Calculated properties

With r²SCAN+SOC, we obtain for Cu₂ZnSiSe₂S₂ [Fmm2, #42] a undoped conductivity over relaxation time (900 K) of 0.0043 ×10¹⁸ per Ω m s.
Calculations on CdAlSbSe [R3m] with HSE06+SOC yield a undoped conductivity over relaxation time (a, 600 K) of 8.6e-05 ×10¹⁸ per Ω m s, a undoped conductivity over relaxation time (a, 900 K) of 0.0049 ×10¹⁸ per Ω m s, a undoped conductivity over relaxation time (c, 600 K) of 7.7e-05 ×10¹⁸ per Ω m s and a undoped conductivity over relaxation time (c, 900 K) of 0.0045 ×10¹⁸ per Ω m s.